PBE run on MgZnO2 (I41/amd), (001) surface, 6.5 Å film finished: electron affinity χ = 3.3 eV